First-principles data

formula & symmetry & system & functional & remark & result \\
\hline
Ni atom dissolved interstitially in amorphous HfAl2O5 & - & for q = +3, averaged over cells with only the lowest-energy site of each counted & DFT (r2SCAN) & this method missed its lab check; a learned potential made the glass & first-neighbour distance of the Ni atom 1.83 Å \\
supported Nb5 cluster on low-cristobalite SiO2(101) covered with OSiMe3 at 2.4 groups/nm² and OH at 2.4 groups/nm² & - & unreacted on the surface & DFT (PBEsol) & the same calculation in r2SCAN+rVV10 missed its lab check; may include a change of the surface itself; an atom lies within the surface; the two forms lie at unlike depths, so it's no preference of shape; rests on an intact structure that is metastable against reacting with the surface; the flat form isn't level & E(heaped or upright) − E(flat-lying) -1.90 eV \\
reaction Zr(CH3O)* + H* → Zr* + CH3OH* on Al-terminated D023-ZrAl3(110) & - & - & harmonic transition-state theory on rev-vdW-DF2 & this method missed its lab check on barriers; the saddle is only one stage's, and another may be higher; DFT didn't follow the whole path & common logarithm of the rate constant of the forward reaction in s⁻¹ per site, at 200 °C and unit coverages -12.3; common logarithm of the rate constant of the forward reaction in s⁻¹ per site, at 300 °C and unit coverages -8.0; common logarithm of the rate constant of the forward reaction in s⁻¹ per site, at 400 °C and unit coverages -5.0; log10 kb (s⁻¹ per site, unit coverages) at 300 °C 9.5 \\
Al(CH3CH(CH2)CH3)F* and F* formation from Al(CH3CH(CH2)CH3)F2* on the RuAl(110) surface terminated by aluminum and ruthenium & - & - & harmonic transition-state theory on r2SCAN+rVV10//rev-vdW-DF2 & the same calculation in rev-vdW-DF2 missed its lab check on barriers; the slab's lower magnetic state isn't used & lg(k_fwd/s⁻¹) at 200 °C 7.0; lg(k_fwd/s⁻¹) at 300 °C 8.1; lg(k_fwd/s⁻¹) at 400 °C 8.9; log10 γ at 300 °C, γ = reaction probability per gas-surface collision 0.0 \\
HCHO adsorbed on Mo(110) precovered with 1.1 PhMe per nm² & - & 1.75 nm² cell & r2SCAN+rVV10//rev-vdW-DF2 & the same calculation in rev-vdW-DF2 missed its lab check on clean surfaces; the clean surface's cell may differ in width & E_ads − E_ads(clean surface), positive if weaker -0.01 eV \\
hexagonal La2O3 & P-3m1 & Hf on La's site next to N on O's site, charge +1, spin 1/2, on the O site with 6 La at a mean 2.73 Å, about C1 symmetry, nucleus: La with 6 O at 2.36 to 2.77 Å and 1 N at 2.65 Å, 2.65 Å from the atom with the most spin & PBEsol on HSE06 geometries & this charge is never the stable one & atomic spin population (Voronoi partitioning) 0.041 electrons \\
TaN & P-6m2 & Ga on Ta's site, rich limits set by the pure elements or spontaneous vacancies, ignoring other compounds & optB86b-vdW on r2SCAN geometries & not checked against measurements & solution energy of Ga under Ta-rich conditions, relative to bulk Ga 4.03 eV; solution energy of Ga under N-rich conditions, relative to bulk Ga 1.36 eV \\
interstitial H near the Si2N2O/Si(001) interface & - & 1.3 Å on the Si side of interface 2, coordinated by 2 Si at charge +1 and by 1 Si at charge -1 & TASK & one site in one model; the same calculation in HSE06 missed its lab check & trap energy ET − EV for the +1/-1 transition, referenced to the Si valence band 0.45 eV \\